Ti3Pd2Ni2P4 (Pm) | r2SCAN | near-Fermi-level density of states (DOS, window half-width ≈ 0.4 eV) 0.401 states/eV per atom
CoSeS (Pmn2_1), ISPIN = 1 | PBEsol | near-Fermi-level density of states (DOS, window half-width ≈ 0.4 eV) 0.743 states/eV per atom | ΔE vs. the FM-initialized calculation 0.70 meV per Co atom
Ti2TaNbO8 (Pnc2), at 12 GPa | r2SCAN | near-Fermi-level density of states (DOS, window half-width ≈ 0.4 eV) 0.387 states/eV per atom | spin polarisation near the Fermi level 68.37 % | largest single-site spin moment (m_max) 0.647 Bohr magnetons
ZrW3S5Te3 (P3m1) | HSE06+D3(BJ) | near-Fermi-level density of states (DOS, window half-width ≈ 0.4 eV) 0.228 states/eV per atom
NbW4CrN6 (P-6m2), no spin | LDA | near-Fermi-level density of states (DOS, window half-width ≈ 0.4 eV) 0.588 states/eV per atom
Ta4Pd4AgAu3 (C2) | r2SCAN | near-Fermi-level density of states (DOS, window half-width ≈ 0.4 eV) 0.446 states/eV per atom
VW3O8 (Pmmm) | mBEEF | near-Fermi-level density of states (DOS, window half-width ≈ 0.4 eV) 0.411 states/eV per atom
Sc4NiPt3Cu4Sn4 (P-43m) | WC | near-Fermi-level density of states (DOS, window half-width ≈ 0.4 eV) 0.376 states/eV per atom
Pd4CuAgSn2 (P4/nmm), at 16 gigapascals | TM | near-Fermi-level density of states (DOS, window half-width ≈ 0.4 eV) 0.371 states/eV per atom
Sc2BiSb (P3m1), P3m1 chemical order, 25% hetero-pairs | r2SCAN-L | near-Fermi-level density of states (DOS, window half-width ≈ 0.4 eV) 0.243 states/eV per atom
Ga6N3PAs2 (P3m1) | PBEsol | near-Fermi-level density of states (DOS, window half-width ≈ 0.4 eV) 0.098 states/eV per atom
CdSn2S3 (I4/mmm), I4mm order | LDA | near-Fermi-level density of states (DOS, window half-width ≈ 0.4 eV) 0.088 states/eV per atom
Ti10TaNb (C2/m) | LDA | near-Fermi-level density of states (DOS, window half-width ≈ 0.4 eV) 1.635 states/eV per atom
WTiSn2Se8 (C2/m), -0.5% isotropic strain within the (001) plane | PBEsol (remark: doubtful: the average over energy may be far from the value at the Fermi level itself, and can even change the other way) | near-Fermi-level density of states (DOS, window half-width ≈ 0.4 eV) 0.467 states/eV per atom
CuCo2Al3 (I4/mmm) | r2SCAN | near-Fermi-level density of states (DOS, window half-width ≈ 0.4 eV) 0.471 states/eV per atom | polycrystalline shear modulus in the Voigt-Reuss-Hill approximation 96.73 GPa | Young's modulus (Voigt–Reuss–Hill average) 245.2 GPa | elastic modulus C11 334.4 GPa | elastic modulus C12 61.55 GPa | elastic modulus C13 137.0 GPa
TaRu2Al2Ge (I4/mmm) | WC | near-Fermi-level density of states (DOS, window half-width ≈ 0.4 eV) 0.437 states/eV per atom
Pt3ZrTeSe7 (P3m1), at 1 GPa | LDA | near-Fermi-level density of states (DOS, window half-width ≈ 0.4 eV) 0.307 states/eV per atom
TaPt3Se8 (C2/m) | mBEEF | near-Fermi-level density of states (DOS, window half-width ≈ 0.4 eV) 0.252 states/eV per atom
MoWB (P4/mbm) | LDA | near-Fermi-level density of states (DOS, window half-width ≈ 0.4 eV) 0.581 states/eV per atom
HfTi2Zn2Al2 (C2/m), (001) plane strained biaxially by +2.25%, remaining dimensions unchanged | PBEsol | near-Fermi-level density of states (DOS, window half-width ≈ 0.4 eV) 0.777 states/eV per atom | energy difference ΔE with respect to the unstrained lattice 13.22 meV/atom | mean biaxial stress (tension positive) 5.583 GPa
SeS2 (Pa-3) | HSE06+D3(BJ) | near-Fermi-level density of states (DOS, window half-width ≈ 0.4 eV) 0.182 states/eV per atom
PuPt5 (R3m) | MGGAC | near-Fermi-level density of states (DOS, window half-width ≈ 0.4 eV) 1.030 states/eV per atom | largest single-site spin moment (m_max) 4.557 Bohr magnetons
InPbSb (Cm) | TM | near-Fermi-level density of states (DOS, window half-width ≈ 0.4 eV) 0.480 states/eV per atom
Cr5B3 (I4/mcm), (001) plane strained biaxially by +1.5%, remaining dimensions unchanged | HSE06 | near-Fermi-level density of states (DOS, window half-width ≈ 0.4 eV) 0.529 states/eV per atom | energy difference ΔE with respect to the unstrained lattice 9.475 meV/atom | mean biaxial stress (tension positive) 11.02 GPa
Pd8Sn3 (C2/m) | PBEsol | near-Fermi-level density of states (DOS, window half-width ≈ 0.4 eV) 0.422 states/eV per atom | polycrystalline shear modulus in the Voigt-Reuss-Hill approximation 41.45 GPa | Young's modulus (Voigt–Reuss–Hill average) 115.1 GPa | Poisson's ratio νH in the Hill approximation 0.388 | polycrystalline longitudinal sound velocity 4.448 km/s | polycrystalline transverse sound velocity 1.902 km/s
Ba2Ru3O8 (C2/m) | PBEsol | near-Fermi-level density of states (DOS, window half-width ≈ 0.4 eV) 0.658 states/eV per atom
Pt7Ni5 (Pmm2), +1% biaxial strain in the (010) plane | PBEsol | near-Fermi-level density of states (DOS, window half-width ≈ 0.4 eV) 1.448 states/eV per atom | spin polarisation near the Fermi level -40.53 % | largest single-site spin moment (m_max) 0.802 Bohr magnetons | energy difference ΔE with respect to the unstrained lattice 3.006 meV/atom | mean biaxial stress (tension positive) 3.788 GPa
CeWO4 (C2/c) | r2SCAN | near-Fermi-level density of states (DOS, window half-width ≈ 0.4 eV) 0.448 states/eV per atom | spin polarisation near the Fermi level -19.96 % | largest single-site spin moment (m_max) 0.769 Bohr magnetons
Au8In2SnPbSb4 (Cmmm), +1.5% shear strain between [100] and [010] | OFR2 | near-Fermi-level density of states (DOS, window half-width ≈ 0.4 eV) 0.436 states/eV per atom
V2SSe3 (Pmn21), +3% biaxial strain in the (001) plane, other dimensions held | rev-vdW-DF2 (remark: doubtful: the average over energy may be far from the value at the Fermi level itself, and can even change the other way) | near-Fermi-level density of states (DOS, window half-width ≈ 0.4 eV) 0.696 states/eV per atom
Zr2HfTaC2N2 (C2/m), on the lattice of Ti2HfTaC2N2 | HSE06 | near-Fermi-level density of states (DOS, window half-width ≈ 0.4 eV) 0.215 states/eV per atom
TiS2 (C2/m) | OFR2 | near-Fermi-level density of states (DOS, window half-width ≈ 0.4 eV) 0.194 states/eV per atom